Simulation summary

Q: What does DFT (r2SCAN) give for a substitutional sodium impurity at the carbon site in 4H-CSi (4H polytype, hexagonal C site, charge state +3, Na relaxed off-center, resembling a vacancy-interstitial pair)?
A: The shortest Na–Si distance among the neighbors of Na and of its initial site is 2.28 Å, the longitudinal spring constant between sodium and its nearest silicon atom among the neighbors of its relaxed and initial positions is 8.6 eV/Å², the distance r(Na–C) to the 2 nearest C atoms adjacent to Na or to its site before relaxation is 2.31 Å, the Na–C bond-stretching force constant k (2 closest C among the neighbours of Na and of its original site) is 3.1 eV/Å², the sodium–silicon separation (2nd–3rd closest Si atoms neighbouring Na or its initial position) is 2.40 Å and the k_stretch(Na–Si) for the 2nd–3rd nearest Si neighbouring Na or its starting site is 6.8 eV/Å².